Within r²SCAN, Sn₃Ga₄Os₈Ge₆ [C2/c] is found to have an incompressibility of 193 GPa.
Au₂MgO₄ [I4₁/a] was studied in B3LYP, where its calculated direct gap Eg^dir equals 3.31 eV, its bandgap calculated with spin–orbit coupling (SOC) equals 3.15 eV, its crystallographic density Dx equals 9.18 g/cm³ and its E_compound − E_competing phases equals 42 meV/atom.
Within r²SCAN, Tc₇N [R-3] is found to have a total magnetic moment per atom of 0.00 μB per atom.
Within DD-RSH-CAM with spin-orbit coupling, Hf₂GaSbO₈ [Immm] is found to have a calculated bandgap difference (lowest direct − fundamental, DD-RSH-CAM) of 0.00 eV.